Calculated properties

Task: estimate the DFT (PBEsol) result for B diffusion along the Σ3 (110) twist grain boundary in bcc W (remark: the same calculation in r2SCAN missed its lab check).
Answer: energy difference between substitutional B and the most stable state of B there 1.36 eV and excess energy of B on an interstitial site over the most favorable B configuration there 0.00 eV